Calculated properties

crystal & space group & case & functional & remark & result & observed \\
\hline
Ag3NbS3Se & R3m & - & r²SCANh+SOC & - & calculated minimum vertical band gap 2.756 eV & - \\
monoclinic BiSAt & P2_1/m & +4.5% uniaxial deformation along [100], cell otherwise fixed & HSE06+D3(BJ) & - & calculated E_gap 1.89 eV & - \\
Ga3NPSb & P3m1 & +2.25% shear strain between [0001] and [11-20] & r²SCAN+D3(BJ) & - & average DOS within approximately ±0.2 eV of the Fermi level 0.146 states/eV per atom; strain-induced change in total energy 1.116 meV per atom; shear stress 0.816 GPa & - \\
BaCN2 & R-3m & - & r2SCAN & - & atomic volume 20.4 Å³ per atom & - \\
monoclinic AuGeAs2 & C2/m & +1.5% (010) biaxial strain, out-of-plane dimension fixed & PBEsol & - & avg. NN distance r_NN 2.570 Å; distance from germanium to the closest atom in its first coordination shell 2.744 Å; maximum first-shell bond length around germanium 2.822 Å & - \\
tetragonal Sc2CoIn & P4/mmm & -1.5% (100) biaxial strain, out-of-plane dimension fixed & HISS & without LO-TO splitting & highest-frequency Γ mode without LO–TO splitting 281 cm^-1 & - \\
CoNiAgAl & Pmm2 & - & r²SCAN+rVV10 & - & average DOS within approximately ±0.2 eV of the Fermi level 0.542 states/eV per atom; mean Fermi velocity ⟨v_F⟩ 4.243 10⁵ m/s; spin polarization near the Fermi level -48.10 %; maximum spin magnetic moment on a single atom 1.773 μ_B & - \\
tetragonal YTa2Rh3 & P4/mmm & - & BEEF-vdW & - & heat of formation -0.49 eV per atom & - \\
Ag2ZnPbTe4 & I-42m & at 4 GPa & LDA & - & average DOS within approximately ±0.2 eV of the Fermi level 0.253 states/eV per atom & - \\
monoclinic K2CaZn2Te4 & C2/m & - & PBEsol & - & polycrystalline transverse sound velocity 1.657 km s⁻¹; Θ_D (elastic) 173.7 K & - \\
Ba3Pt3AlZn2In3 & Cm & - & optB88-vdW & - & average DOS within approximately ±0.4 eV of the Fermi level 0.583 states/eV per atom & - \\
rhombohedral KAg2SbCl6 & R-3 & - & PET-MAD-S 1.6 (machine-learned potential) & - & bulk elastic modulus 15 GPa & - \\
tetragonal ordered InAs0.25P0.25Sb0.5 & I-4 & +1% strain applied along the [001] axis & MACE-MPA-0+D3(BJ) (machine-learned potential) & - & frequency of the lowest Γ-point optical mode (negative values denote imaginary frequencies) 41.32 cm^-1 & - \\
hexagonal caesium chloride & P6_3/mmc & - & r²SCAN+D4 & - & static dielectric constant 5.4 & CsCl (Pm-3m): static permittivity 7.2 (infrared reflectivity oscillator fit) \\
hexagonal MgRh5 & P-62m & +2% (0001) biaxial strain, out-of-plane dimension fixed & PBEsol & - & average DOS within approximately ±0.2 eV of the Fermi level 1.311 states/eV per atom; strain-induced change in total energy 16.42 meV per atom; direction-averaged in-plane stress σ_ip (positive for tension) 8.781 GPa & - \\
orthorhombic tin(IV) oxide & Pnma & - & r2SCAN & - & theoretical density 6.327 g/cm^3; avg. NN distance r_NN 2.051 Å; cell parameter a 10.10 Å; b lattice parameter 3.194 Å; lattice constant c 4.908 Å; mean Sn-site bond distance (CN = 6) 2.077 Å & SnO2 (cassiterite, P42/mnm): density 6.95 g/cm³ (single crystal) \\